Task: estimate the r2SCAN + one-dimensional multiphonon theory with HSE06 coupling result for Pt_Si-Sb_Si in diamond cubic elemental silicon (total magnetic moment 1 μB for q = 0 and 0 μB for q = -1) (remark: the spin is unsure; the carrier changes its orbital on the way; such values missed their lab check badly, and real capture can be far faster).
Answer: electron-capture cross section of the 0 charge state at room temperature, direct multiphonon process 2.1e-15 cm²

Task: estimate the r2SCAN + one-dimensional multiphonon theory with HSE06 coupling result for Si_C-O_i in 4H-carborundum (space group P6_3mc, no. 186) (at the h site of C, total magnetic moment 1 μ_B for q = -1 and 0 μ_B for q = -2) (remark: one charge is never the lowest (negative U); such values missed their lab check badly, and real capture can be far faster).
Answer: electron-capture cross section of the -1 charge state at room temperature, direct multiphonon process 2.4e-16 cm²